Zr3Ti4 (space group P63/m); DFT (r2SCAN); intraband plasma frequency 2.32 eV; r.m.s. Fermi speed 1.89 ×10⁵ m/s; product of electrical resistivity ρ and carrier mean free path λ 19.6 ×10⁻¹⁶ Ω m²; ωp,min 1.98 eV; ħω_p (max) 2.88 eV; ρλ product along the best axis 13.8 ×10⁻¹⁶ Ω m²
GaAg6Mg3 (space group No. 11); DFT (r2SCAN); intraband plasma frequency 6.11 eV; r.m.s. Fermi speed 9.80 ×10⁵ m/s; product of electrical resistivity ρ and carrier mean free path λ 13.7 ×10⁻¹⁶ Ω m²; ωp,min 5.35 eV; ħω_p (max) 7.06 eV; ρλ product along the best axis 10.4 ×10⁻¹⁶ Ω m²
Hf3C2S (space group No. 194); DFT (r2SCAN); intraband plasma frequency 3.26 eV; r.m.s. Fermi speed 6.01 ×10⁵ m/s; product of electrical resistivity ρ and carrier mean free path λ 30.1 ×10⁻¹⁶ Ω m²; ωp,min 2.80 eV; ħω_p (max) 3.46 eV; ρλ product along the best axis 26.0 ×10⁻¹⁶ Ω m²
TaZr3Mg2N6 (space group No. 12); DFT (r2SCAN); intraband plasma frequency 4.93 eV; r.m.s. Fermi speed 6.12 ×10⁵ m/s; product of electrical resistivity ρ and carrier mean free path λ 13.0 ×10⁻¹⁶ Ω m²; ωp,min 4.53 eV; ħω_p (max) 5.49 eV; ρλ product along the best axis 10.5 ×10⁻¹⁶ Ω m²
Sc3Pt2CuIn3 (space group P-62m); DFT (r2SCAN); intraband plasma frequency 3.85 eV; r.m.s. Fermi speed 5.26 ×10⁵ m/s; product of electrical resistivity ρ and carrier mean free path λ 18.9 ×10⁻¹⁶ Ω m²; ωp,min 2.53 eV; ħω_p (max) 5.64 eV; ρλ product along the best axis 10.0 ×10⁻¹⁶ Ω m²
Co12Tm2P7 (space group No. 174); DFT (r2SCAN); intraband plasma frequency 1.37 eV; r.m.s. Fermi speed 1.46 ×10⁵ m/s; product of electrical resistivity ρ and carrier mean free path λ 41.2 ×10⁻¹⁶ Ω m²; ωp,min 1.07 eV; ħω_p (max) 1.82 eV; ρλ product along the best axis 22.4 ×10⁻¹⁶ Ω m²
BiAu3 (space group No. 194); DFT (r2SCAN); intraband plasma frequency 5.27 eV; r.m.s. Fermi speed 8.64 ×10⁵ m/s; product of electrical resistivity ρ and carrier mean free path λ 16.1 ×10⁻¹⁶ Ω m²; ωp,min 5.18 eV; ħω_p (max) 5.43 eV; ρλ product along the best axis 15.5 ×10⁻¹⁶ Ω m²
CuSc2Ge (space group No. 11); DFT (r2SCAN); intraband plasma frequency 2.57 eV; r.m.s. Fermi speed 2.76 ×10⁵ m/s; product of electrical resistivity ρ and carrier mean free path λ 22.2 ×10⁻¹⁶ Ω m²; ωp,min 2.20 eV; ħω_p (max) 2.87 eV; ρλ product along the best axis 19.4 ×10⁻¹⁶ Ω m²
Au4AgPd3 (space group No. 12); DFT (r2SCAN); intraband plasma frequency 5.95 eV; r.m.s. Fermi speed 8.35 ×10⁵ m/s; product of electrical resistivity ρ and carrier mean free path λ 12.5 ×10⁻¹⁶ Ω m²; ωp,min 4.89 eV; ħω_p (max) 6.55 eV; ρλ product along the best axis 9.41 ×10⁻¹⁶ Ω m²
Rh2ScP2 (space group No. 139); DFT (r2SCAN); intraband plasma frequency 4.26 eV; r.m.s. Fermi speed 4.97 ×10⁵ m/s; product of electrical resistivity ρ and carrier mean free path λ 15.3 ×10⁻¹⁶ Ω m²; ωp,min 2.88 eV; ħω_p (max) 6.15 eV; ρλ product along the best axis 7.57 ×10⁻¹⁶ Ω m²
Fe6ZrGe6 (space group No. 71); DFT (r2SCAN); intraband plasma frequency 1.90 eV; r.m.s. Fermi speed 2.27 ×10⁵ m/s; product of electrical resistivity ρ and carrier mean free path λ 36.4 ×10⁻¹⁶ Ω m²; ωp,min 1.75 eV; ħω_p (max) 2.16 eV; ρλ product along the best axis 32.2 ×10⁻¹⁶ Ω m²
Ni8Mn3Sc (space group No. 156); DFT (r2SCAN); intraband plasma frequency 3.19 eV; r.m.s. Fermi speed 2.15 ×10⁵ m/s; product of electrical resistivity ρ and carrier mean free path λ 15.0 ×10⁻¹⁶ Ω m²; ωp,min 2.73 eV; ħω_p (max) 3.40 eV; ρλ product along the best axis 14.3 ×10⁻¹⁶ Ω m²
Hf3Pd2ZnAl3 (space group P-62m); DFT (r2SCAN); intraband plasma frequency 3.04 eV; r.m.s. Fermi speed 3.78 ×10⁵ m/s; product of electrical resistivity ρ and carrier mean free path λ 21.1 ×10⁻¹⁶ Ω m²; ωp,min 2.31 eV; ħω_p (max) 4.13 eV; ρλ product along the best axis 12.6 ×10⁻¹⁶ Ω m²
Al9Nb3Ti4 (space group No. 123); DFT (r2SCAN); intraband plasma frequency 3.13 eV; r.m.s. Fermi speed 3.12 ×10⁵ m/s; product of electrical resistivity ρ and carrier mean free path λ 17.5 ×10⁻¹⁶ Ω m²; ωp,min 3.03 eV; ħω_p (max) 3.17 eV; ρλ product along the best axis 16.6 ×10⁻¹⁶ Ω m²
Ga4PtRh3Y2 (space group No. 115); DFT (r2SCAN); intraband plasma frequency 4.50 eV; r.m.s. Fermi speed 5.57 ×10⁵ m/s; product of electrical resistivity ρ and carrier mean free path λ 14.0 ×10⁻¹⁶ Ω m²; ωp,min 3.74 eV; ħω_p (max) 4.83 eV; ρλ product along the best axis 11.5 ×10⁻¹⁶ Ω m²
NdRhIn (space group P-62m); DFT (r2SCAN); intraband plasma frequency 3.35 eV; r.m.s. Fermi speed 3.71 ×10⁵ m/s; product of electrical resistivity ρ and carrier mean free path λ 17.6 ×10⁻¹⁶ Ω m²; ωp,min 2.82 eV; ħω_p (max) 4.22 eV; ρλ product along the best axis 11.3 ×10⁻¹⁶ Ω m²
Al14Ru (space group No. 136); DFT (r2SCAN); intraband plasma frequency 4.38 eV; r.m.s. Fermi speed 5.23 ×10⁵ m/s; product of electrical resistivity ρ and carrier mean free path λ 15.0 ×10⁻¹⁶ Ω m²; ωp,min 4.27 eV; ħω_p (max) 4.43 eV; ρλ product along the best axis 14.6 ×10⁻¹⁶ Ω m²
MgRuIr6 (space group P4/mmm); DFT (r2SCAN); intraband plasma frequency 5.64 eV; r.m.s. Fermi speed 5.04 ×10⁵ m/s; product of electrical resistivity ρ and carrier mean free path λ 8.53 ×10⁻¹⁶ Ω m²; ωp,min 4.32 eV; ħω_p (max) 6.19 eV; ρλ product along the best axis 7.12 ×10⁻¹⁶ Ω m²
Sn4In3MgSr2 (space group No. 115); DFT (r2SCAN); intraband plasma frequency 4.95 eV; r.m.s. Fermi speed 10.2 ×10⁵ m/s; product of electrical resistivity ρ and carrier mean free path λ 22.4 ×10⁻¹⁶ Ω m²; ωp,min 1.58 eV; ħω_p (max) 5.96 eV; ρλ product along the best axis 16.0 ×10⁻¹⁶ Ω m²
Zn2AgPd3Mg3 (space group No. 189); DFT (r2SCAN); intraband plasma frequency 5.88 eV; r.m.s. Fermi speed 8.22 ×10⁵ m/s; product of electrical resistivity ρ and carrier mean free path λ 12.9 ×10⁻¹⁶ Ω m²; ωp,min 5.51 eV; ħω_p (max) 6.06 eV; ρλ product along the best axis 12.1 ×10⁻¹⁶ Ω m²
AuNi4Y (space group No. 216); DFT (r2SCAN); intraband plasma frequency 3.14 eV; r.m.s. Fermi speed 2.39 ×10⁵ m/s; product of electrical resistivity ρ and carrier mean free path λ 15.4 ×10⁻¹⁶ Ω m²; current spin polarization -6 %
BiCa4AsN (space group No. 63); r2SCAN+rVV10; intraband plasma frequency 2.40 eV; r.m.s. Fermi speed 3.56 ×10⁵ m/s; product of electrical resistivity ρ and carrier mean free path λ 32.8 ×10⁻¹⁶ Ω m²; ωp,min 2.05 eV; ħω_p (max) 2.57 eV; ρλ product along the best axis 29.1 ×10⁻¹⁶ Ω m²
VLa2N3 (space group No. 71); DFT (r2SCAN); intraband plasma frequency 1.58 eV; r.m.s. Fermi speed 3.15 ×10⁵ m/s; product of electrical resistivity ρ and carrier mean free path λ 66.7 ×10⁻¹⁶ Ω m²; ωp,min 0.74 eV; ħω_p (max) 2.37 eV; ρλ product along the best axis 32.2 ×10⁻¹⁶ Ω m²
NpSiH (space group No. 63); DFT (r2SCAN); intraband plasma frequency 2.32 eV; r.m.s. Fermi speed 3.84 ×10⁵ m/s; product of electrical resistivity ρ and carrier mean free path λ 37.6 ×10⁻¹⁶ Ω m²; ωp,min 1.86 eV; ħω_p (max) 2.81 eV; ρλ product along the best axis 28.9 ×10⁻¹⁶ Ω m²